Task: estimate the rev-vdW-DF2 result for Pb_Ga (site 2 of 3) in GaAlO3 (space group No. 8) (site fraction 1/9) (remark: doubtful: it includes the strain energy of another functional's geometry).
Answer: substitution energy 3.14 eV

Task: estimate the DFT-HSE06 result for Zn_Fe in strontium iron niobate (space group No. 225) (site fraction 1/4) (remark: not the ground state; doubtful: it includes the strain energy of another functional's geometry).
Answer: substitution energy 3.15 eV

Q: What does r2SCAN+SOC give for Sn_Ge (site 1 of 2) in SrMgRh2Ge2 (space group No. 99) (site fraction 1/8)?
A: The substitution energy is 0.29 eV.

Q: What does DFT-PBEsol give for B_C (next to 6 Ti) in HfTiGaC (space group No. 164) (site fraction 1/8)?
A: The substitution energy is 1.27 eV.

Q: What does DFT (LDA) give for Bi_Te (site 2 of 2) in ordered ZnS0.75Te0.25 (space group No. 160) (site fraction 1/6) (remark: doubtful: it includes the strain energy of another functional's geometry)?
A: The substitution energy is 1.54 eV.

Task: estimate the r2SCAN+rVV10 result for Cd_Ga in Fr2AgGaF6 (space group No. 225) (site fraction 1/4) (remark: doubtful: it includes the strain energy of another functional's geometry).
Answer: substitution energy 3.16 eV

Task: estimate the vdW-DF2 result for Sb_S (site 1 of 4) in 6R-tantalum disulphide (site fraction 1/16) (remark: doubtful: it includes the strain energy of another functional's geometry).
Answer: substitution energy 2.76 eV

Q: What does HSE06+D3(BJ) give for P_Te (5-fold site) in TaCoTe2 (space group No. 14) (site fraction 1/16) (remark: doubtful: the run may have ended in a false, metastable or unconverged electronic or spin state)?
A: The substitution energy is 0.16 eV.

Task: estimate the r2SCAN+D3(BJ) result for Cu_Ti in α-dititanium trioxide (site fraction 1/16).
Answer: substitution energy 3.77 eV

Task: estimate the DFT-r2SCAN result for Co substituting for V in VNbO4 (space group Pmma) (1 in 4).
Answer: substitution energy 3.29 eV

Task: estimate the OFR2 result for Sn_In in AISe (space group No. 166) (site fraction 1/7) (remark: doubtful: it includes the strain energy of another functional's geometry).
Answer: substitution energy 0.22 eV

Task: estimate the DFT-PBEsol result for Bi_Te in K2HgTe2 (space group No. 72) (site fraction 1/12).
Answer: substitution energy 1.73 eV